With DFT-r2SCAN, we obtain for BiSe6SrY2 (P1) a formation energy of -1.7 eV atom⁻¹. Calculations on O9Sm4Sr3 (R3) with r2SCANh (remark: 4f moments left out) yield a magnetization M of 0.0 μB per atom. With r2SCAN+U, we obtain for Mn2MoO6 (P2/c) an average volume per atom of 11 Å^3/atom. Calculations on a (11-24) slab of Cl6ReSn (P-31c) with r2SCAN+rVV10 yield a surface energy per unit area of 0.2 J/m².